Calculated properties

We ran DFT-PBEsol on a neutral Sb vacancy (next to 1 Al and 3 In) in AlIn3Sb4 [C2] (48-atom cell, from the pure elements) (remark: doubtful) and found that its defect formation energy is 2.26 eV.
When a neutral Te-on-Ag antisite (site 1 of 2) in silver antimony telluride (AgSbTe2) [P-3m1] (36-atom cell, from the pure elements) is calculated with BEEF-vdW (remark: doubtful: it includes the strain energy of another functional's geometry), the defect formation energy is 0.15 eV.
We ran DFT-PBEsol on a neutral P vacancy (next to 4 In) in GaIn3P3As [P3m1] (32-atom cell, from the pure elements) (remark: doubtful) and found that its defect formation energy is 2.21 eV.
We ran rVV10 on a neutral Ge-on-Ni antisite (site 2 of 3) in SnNi4Y2Ge3 [P-4m2] (30-atom cell, from the pure elements) (remark: doubtful: it includes the strain energy of another functional's geometry) and found that its defect formation energy is 1.36 eV.
When a neutral Ta vacancy (site 1 of 2) in MoTa2Se4Te2 [P3m1] (36-atom cell, from the pure elements) is calculated with hybrid DFT (HSE06) (remark: doubtful: it includes the strain energy of another functional's geometry), the defect formation energy is 4.49 eV.
When a neutral Al vacancy (site 1 of 2) in AlGa2P3 [Pm] (24-atom cell, from the pure elements) is calculated with r2SCAN+D3(BJ)-ATM (remark: doubtful: it includes the strain energy of another functional's geometry), the defect formation energy is 5.25 eV.
When a neutral Mn vacancy in NiMnCaP2 [I-4m2] (25-atom cell, from the pure elements) is calculated with hybrid DFT (HSE06) (remark: doubtful: it includes the strain energy of another functional's geometry), the defect formation energy is -0.74 eV.
We ran PET-MAD-S 1.6 (machine-learned potential) on neutral Li in an interstitial position in Si5Ge3Sn2 [Imm2] (30-atom cell, from the pure elements) and found that its defect formation energy is -0.23 eV.
When a neutral Nb interstitial in SnZrNb2S8 [P2/m] (24-atom cell, from the pure elements) is calculated with HSE06+D3(BJ) (remark: doubtful: it includes the strain energy of another functional's geometry), the defect formation energy is -1.77 eV.
When neutral B in an interstitial position in GaTi3N2 [P63/mmc] (48-atom cell, from the pure elements) is calculated with PET-OMat-S (machine-learned potential), the defect formation energy is 1.36 eV.
We ran AM05 on a neutral Al vacancy (5-fold site) in Al2Ag2La [P4/nmm] (40-atom cell, from the pure elements) (remark: doubtful: it includes the strain energy of another functional's geometry) and found that its defect formation energy is 1.63 eV.
We ran N12 on the neutral Al self-interstitial in Al4CoFe2 [I4/mmm] (28-atom cell, from the pure elements) (remark: doubtful: it includes the strain energy of another functional's geometry) and found that its defect formation energy is -1.54 eV.
When a neutral Rh vacancy (site 1 of 4) in Rh9TaSc2 [P4/mmm] (48-atom cell, from the pure elements) is calculated with MACE-MPA-0 (machine-learned potential), the defect formation energy is 2.09 eV.
We ran DFT (LDA) on neutral C in an interstitial position in AlNi2Mg [Fm-3m] (32-atom cell, from the pure elements) (remark: doubtful: it includes the strain energy of another functional's geometry) and found that its defect formation energy is 1.97 eV.
When a neutral Sr vacancy in strontium scandate (SrSc2O4) [Fd-3m] (56-atom cell, from the pure elements) is calculated with hybrid DFT (HSE06) (remark: doubtful: it includes the strain energy of another functional's geometry), the defect formation energy is 10.01 eV.
When a neutral Mg vacancy (8-fold site) in Mg4SrBa3 [P4/mmm] (32-atom cell, from the pure elements) is calculated with PET-OMAD-S (machine-learned potential), the defect formation energy is 0.32 eV.
We ran DFT (r2SCAN) on a neutral S-on-Mo antisite (next to 4 S and 2 Se) in Nb2Mo3S7Se3 [Cm] (45-atom cell, from the pure elements) (remark: doubtful: it includes the strain energy of another functional's geometry) and found that its defect formation energy is 5.46 eV.
We ran optPBE-vdW on the neutral In self-interstitial in Ga6InP3Sb4 [Cm] (42-atom cell, from the pure elements) (remark: doubtful: it includes the strain energy of another functional's geometry) and found that its defect formation energy is 1.93 eV.
When a neutral Ga-on-Ir antisite in Al2GaCuIr2Ti3 [Amm2] (27-atom cell, from the pure elements) is calculated with DFT-PBEsol, the defect formation energy is 1.39 eV.
When a neutral Zn-on-Ti antisite (site 2 of 5) in Ti12ZnGa3 [P4/mmm] (32-atom cell, from the pure elements) is calculated with DFT-PBEsol, the defect formation energy is 0.03 eV.
When a neutral Cr vacancy (6-fold site) in MgCr5S8 [I-4m2] (28-atom cell, from the pure elements) is calculated with DFT (r2SCAN), the defect formation energy is 4.08 eV.
When the neutral In self-interstitial in BiSn2In9 [P4/mmm] (24-atom cell, from the pure elements) is calculated with DFT-PBEsol, the defect formation energy is 0.99 eV.
We ran hybrid DFT (HSE06) on neutral H in an interstitial position in PtNaRbF6 [P312] (27-atom cell, from the pure elements) (remark: doubtful: it includes the strain energy of another functional's geometry) and found that its defect formation energy is 0.00 eV.
We ran DFT (LDA) on a neutral N vacancy in willemite-II silicon nitride (28-atom cell, N-rich) and found that its defect formation energy is 6.21 eV.